Computed values

Task: estimate the RPBE on rescaled rev-vdW-DF2 geometries result for Pd_Al in Al$_3$Ta(110) (Al termination, depth 5.3 Å) (remark: the same calculation in rev-vdW-DF2 missed its lab check on pure metals).
Answer: substitution energy E$_{sub}$ (Pd on the Al site, elemental solid reference states) -0.29 eV